crystal  space group  case  functional  remark  result  experimental value
cristobalite-like germanium diselenide  I-42d  hydrogen interstitial defect (Hᵢ)  DD-RSH-CAM  not checked against measurements  transition level above valence band (+1/-1) 1.80 eV; transition level below conduction band (+1/-1) 1.07 eV  -
2H-tungsten diselenide  -  carbon interstitial defect (Cᵢ)  DD-RSH-CAM  a lower state may be missing; this method missed its lab check  transition level above valence band (0/-1) 0.82 eV; transition level below conduction band (0/-1) 0.69 eV; transition level above valence band (-1/-2) 1.16 eV; transition level below conduction band (-1/-2) 0.35 eV  -
Hf adsorbed on free-standing single-layer 2H-MoSe₂  -  -  dielectric-dependent range-separated hybrid r2SCAN  the same atoms are lower as another defect; such values missed their lab check  transition level above valence band (+1/0) 1.42 eV; transition level below conduction band (+1/0) 1.02 eV; transition level relative to the vacuum level (+1/0) -4.57 eV; transition level above valence band (0/-1) 2.12 eV; transition level below conduction band (0/-1) 0.32 eV; transition level relative to the vacuum level (0/-1) -3.87 eV  -
zinc-blende SiGe  F-43m  Rh on Si's site, an ordered alloy, in its lowest form at each charge  DD-r2SCAN  the same atoms are lower as another defect; the spin is unsure; not checked against measurements  transition level above valence band (0/-1) 0.81 eV; pressure coefficient of the transition level's height above the valence band (0/-1) -6 meV/GPa; pressure coefficient of the transition level's depth below the conduction band (0/-1) -11 meV/GPa  -
β-gallium oxide  -  molybdenum interstitial defect (Moᵢ)  r2SCAN with HSE06 band edges  a lower state may be missing; less sure for a partly filled d or f shell; an unsure finite-size correction; the host's gap may be too narrow  transition level above valence band (+6/+5) 0.99 eV; transition level below conduction band (+6/+5) 3.21 eV; transition level above valence band (+5/+4) 1.43 eV; transition level below conduction band (+5/+4) 2.76 eV  -
rutile germanium dioxide  -  fluorine–nitrogen complex (F_O–N_O), global-minimum configuration found for each charge state  DFT-HSE06  not checked against measurements  transition level above valence band (+1/0) 1.69 eV; pressure coefficient of the transition level's height above the valence band (+1/0) -1 meV/GPa; pressure coefficient of the transition level's depth below the conduction band (+1/0) 54 meV/GPa  -
Sn on Si's site in free-standing monolayer MoSi2N4  -  -  DFT-HSE06  such values missed their lab check  transition level above valence band (0/-1) 1.24 eV; transition level below conduction band (0/-1) 1.04 eV; transition level relative to the vacuum level (0/-1) -4.55 eV  -
wurtzite beryllium oxide  P6₃mc  vanadium substitutional on beryllium  G₀W₀@r2SCAN + r2SCAN relaxation energies  less sure for a partly filled d or f shell; an unsure finite-size correction; the host's gap may be too narrow; a doubtful quasiparticle; not converged with the cell's size; not checked against measurements  transition level above valence band (+3/+2) 1.51 eV  -
4H-silicon carbide  P6₃mc  hydrogen–hydrogen complex (Hᵢ–Hᵢ), global-minimum configuration found for each charge state  DFT-r2SCAN  the pair may not be bound; not checked against measurements  transition level above valence band (0/-2) 2.33 eV; pressure coefficient of the transition level's height above the valence band (0/-2) 3 meV/GPa; pressure coefficient of the transition level's depth below the conduction band (0/-2) -1 meV/GPa  -
Mg atom inserted into amorphous Si₃N₄  -  averaged over the lowest-energy site in each cell  HSE06 on r2SCAN geometries  not checked against measurements; a learned potential made the glass; the guest binds to a flaw of the glass in some cells; a charge between them is left out, as it didn't stay on the guest  transition level above valence band (+2/0) 1.93 eV  -
rutile titanium dioxide  -  germanium substitutional on titanium (Ge_Ti)  DFT-HSE06  the host's gap is unsure  transition level above valence band (+2/0) 0.37 eV; transition level below conduction band (+2/0) 3.04 eV  -
an adatom of P on free-standing monolayer 2H-MoTe2  -  -  dielectric-dependent range-separated hybrid r2SCAN  such values missed their lab check  transition level above valence band (0/-1) 1.46 eV; transition level below conduction band (0/-1) 0.44 eV; transition level relative to the vacuum level (0/-1) -3.94 eV  -
amorphous indium gallium oxide (In:Ga = 3:1 in atomic ratio) with interstitial oxygen  -  site with a peroxide configuration at q = 0, O–Ga and O–In bonds of 1.96 and 2.20 Å on one O and 1.88 and 2.56 Å on the other, respectively  DFT-HSE06  a learned potential made the glass; not checked against measurements, and a related check on crystals missed; one site in one model  transition level above valence band (0/-2) 1.61 eV  -
PZT 50/50 (Pb₂ZrTiO₆)  R3m  silicon substitutional on oxygen (Si_O), 9b site, 1 Ti and 1 Zr neighbors at an average distance of 2.05 Å  DFT-HSE06  the host's gap is unsure  transition level above valence band (+4/+2) 2.85 eV; transition level below conduction band (+4/+2) 1.08 eV; transition level above valence band (+2/-2) 2.99 eV; transition level below conduction band (+2/-2) 0.94 eV  -
cubic yttrium oxide  -  palladium substitutional on yttrium (Pd_Y), site 8a, first coordination shell 6 × O, average site–O distance 2.28 Å  DD-RSH-CAM  less sure for a partly filled d or f shell; the host's gap may be too wide  transition level above valence band (-1/-2) 4.81 eV; transition level below conduction band (-1/-2) 2.27 eV; transition level above valence band (-2/-3) 5.63 eV; transition level below conduction band (-2/-3) 1.45 eV  -
wurtzite cadmium sulfide  P6₃mc  aluminum interstitial defect (Alᵢ)  DD-RSH-CAM + a hydrogenic model with r2SCAN's band mass  a lower state may be missing; the guest may have taken a host atom's site; this method missed its lab check  transition level above valence band (+1/0) 2.78 eV; transition level below conduction band (+1/0) 0.03 eV  -
rhombohedral barium titanate  R3m  arsenic interstitial defect (Asᵢ)  DD-RSH-CAM  a lower state may be missing; this method missed its lab check  transition level above valence band (+3/+1) 3.82 eV; transition level below conduction band (+3/+1) 1.48 eV; transition level above valence band (+1/-1) 4.03 eV; transition level below conduction band (+1/-1) 1.27 eV  -
2H-molybdenum disulfide  P6₃/mmc  rhenium substitutional on molybdenum (Re_Mo)  G₀W₀@r2SCAN + r2SCAN+rVV10 relaxation energies  spin-orbit coupling matters here, and is left out; less sure for a partly filled d or f shell; a charge may not be stable; a doubtful quasiparticle; not converged with the cell's size; not checked against measurements  transition level above valence band (0/-1) 1.48 eV  -
Y substituting for N in free-standing single-layer h-BN  -  -  r2SCAN+rVV10  the same atoms are lower as another defect; such values missed their lab check  transition level above valence band (+1/0) 1.63 eV; transition level relative to the vacuum level (+1/0) -4.42 eV  -
diamond cubic silicon  Fd-3m  selenium at a substitutional site (Se_Si), global-minimum configuration found for each charge state  DFT-r2SCAN  -  transition level above valence band (+1/0) 0.57 eV; pressure coefficient of the transition level's height above the valence band (+1/0) -9 meV/GPa; pressure coefficient of the transition level's depth below the conduction band (+1/0) -9 meV/GPa  Si (Fd-3m): defect level below the conduction band = 306.7 meV (for Se, donor, optical ionisation energy)
substitutional defect Nb_W in an unsupported 2H-WS₂ sheet one monolayer thick  -  -  rev-vdW-DF2  such values missed their lab check  transition level above valence band (0/-1) 0.48 eV; transition level below conduction band (0/-1) 1.38 eV; transition level relative to the vacuum level (0/-1) -5.45 eV  -
beta-silicon nitride  -  platinum substitutional on silicon (Pt_Si), global-minimum configuration found for each charge state  DFT-r2SCAN  not checked against measurements  transition level above valence band (+1/0) 0.49 eV; pressure coefficient of the transition level's height above the valence band (+1/0) -1 meV/GPa; pressure coefficient of the transition level's depth below the conduction band (+1/0) 15 meV/GPa  -
HZO (HfZrO₄)  Pc  germanium substitutional on hafnium (Ge_Hf), chemically ordered alloy, most stable configuration at every charge state  DFT-HSE06  not checked against measurements  transition level above valence band (+1/0) 0.67 eV; pressure coefficient of the transition level's height above the valence band (+1/0) -8 meV/GPa; pressure coefficient of the transition level's depth below the conduction band (+1/0) 19 meV/GPa  -
zinc-blende gallium arsenide  -  nickel substitutional on gallium (Ni_Ga)  r2SCAN with HSE06 band edges  spin-orbit coupling matters here, and is left out; less sure for a partly filled d or f shell; a charge may not be stable; this method missed its lab check  transition level above valence band (-1/-2) 1.21 eV; transition level below conduction band (-1/-2) 0.15 eV  GaAs (F-43m): defect level above the valence band = 1.13 eV (for Ni, double acceptor (2-/-), substitutional on cation site), defect level below the conduction band = 0.4 eV (for Ni, 0 K, second acceptor level, substitutional, DLTS)
ZrO2  Pca21  W on Zr's site  r2SCAN with HSE06 band edges  spin-orbit coupling matters here, and is left out; less sure for a partly filled d or f shell; the host's gap may be too narrow  transition level above valence band (-1/-3) 4.78 eV; transition level below conduction band (-1/-3) 0.72 eV  -
hafnium oxide (HfO₂)  Pca2₁  tantalum substitutional on hafnium (Ta_Hf), total magnetic moment 1 μB for q = 0 and 2 μB for q = -1  DFT-HSE06  -  transition level above valence band (0/-1) 5.17 eV; transition level below conduction band (0/-1) 0.92 eV  -
rutile SnO2  P42/mnm  interstitial Pt  r2SCAN with HSE06 band edges  a lower state may be missing; spin-orbit coupling matters here, and is left out; less sure for a partly filled d or f shell; an unsure finite-size correction; a charge may not be stable; the host's gap may be too narrow  transition level above valence band (+4/+3) 1.51 eV; transition level below conduction band (+4/+3) 1.34 eV; transition level above valence band (+3/+2) 1.62 eV; transition level below conduction band (+3/+2) 1.23 eV  -
ScAl₇N₈  Cm  arsenic interstitial defect (Asᵢ), alloy with an ordered atomic arrangement  DFT-HSE06  a lower state may be missing; an unsure finite-size correction; the host's gap may be too narrow; this method missed its lab check  transition level above valence band (+5/+3) 1.38 eV; transition level below conduction band (+5/+3) 4.00 eV  -
β-molybdenum disilicide  -  chromium interstitial defect (Crᵢ)  DD-RSH-CAM  an unsure finite-size correction; a lower state may be missing; less sure for a partly filled d or f shell; a charge may not be stable; this method missed its lab check  transition level above valence band (0/-1) 0.22 eV; transition level below conduction band (0/-1) 0.14 eV; transition level above valence band (-1/-2) 0.26 eV; transition level below conduction band (-1/-2) 0.10 eV  -
S monovacancy in a free-standing GaS monolayer  -  -  r2SCAN+rVV10 + SOC  such values missed their lab check  transition level above valence band (+2/+1) -0.47 eV; transition level below conduction band (+2/+1) 3.27 eV; transition level relative to the vacuum level (+2/+1) -6.96 eV; transition level above valence band (+1/0) 0.12 eV; transition level below conduction band (+1/0) 2.68 eV; transition level relative to the vacuum level (+1/0) -6.37 eV  -
IGZO (InGaZnO₄)  P2/m  zinc-on-gallium antisite defect (Zn_Ga), cation-ordered structure, total magnetic moment 1 μB for q = 0 and 0 μB for q = -1  DD-r2SCAN  -  transition level above valence band (0/-1) 1.27 eV; transition level below conduction band (0/-1) 2.81 eV  -
Ru atom inserted into amorphous La₂O₃  -  averaged over the lowest-energy site in each cell  DD-PBE0 on r2SCAN geometries  not checked against measurements; a learned potential made the glass; charge or spin leaves the guest in some cells  transition level above valence band (0/-1) 4.24 eV  -